First-principles data

DFT (LDA) predicts that ordered GaSb0.75P0.25 (#215) (uniaxial [111] strain of -4.5%) (remark: without LO-TO splitting) has a highest zone-center phonon frequency of 342 cm-1.